Q: What does DFT (PBEsol) give for RbClF [I4/mmm]?
A: The stiffness matrix element C33 is 63.04 GPa, the stiffness matrix element C44 is 4.60 GPa, the VRH Poisson's ratio is 0.317, the vL (polycrystal) is 3.305 km/s, the S-wave velocity of the polycrystalline material is 1.710 km/s and the θD from elastic constants is 196.9 K.